First-principles data

CaCoPtGe2 (I-4m2) was studied in r²SCAN, where its volume per atom equals 17.7 A^3/atom.